First-principles data

| compound | system | method | remark | square-wire resistivity at 295 K (5 nm wide) [μΩ cm] | square-wire resistivity at 295 K (10 nm wide) [μΩ cm] | square-wire resistivity at 295 K (20 nm wide) [μΩ cm] |
|---|---|---|---|---|---|---|
| CsCl-type ScAg | (001) surface orientation, [100] transport direction, no grain boundaries, purely diffuse surface scattering | r²SCAN + a Boltzmann size-effect model | not checked against measurements; its bulk resistivity comes from a calculation that missed its lab check | 29.7 | 24.4 | 21.7 |
| C16 CuAl$_{2}$ | J ⟂ [100] within the (001) surface plane, single crystal, Fuchs-Sondheimer-type diffuse surfaces with p = 0 | r²SCAN + a Boltzmann size-effect model | not checked against measurements; its bulk resistivity comes from a calculation that missed its lab check | 25.8 | 15.5 | 10.3 |